First-principles data

When interstitial Zn diffusion in MoSi2 in I4/mmm is calculated with RPBE on r²SCAN geometries (remark: not checked against measurements; may not be converged with the cell's size), the E_sol of Zn at the highest saddle point (μ_Zn = E_bulk) is 6.93 eV.
We ran optB86b-vdW on r²SCAN geometries on interstitial Al diffusion in WSi2 in I4/mmm (remark: not checked against measurements; may not be converged with the cell's size) and found that its E_sol of Al at the highest saddle point (μ_Al = E_bulk) is 6.51 eV.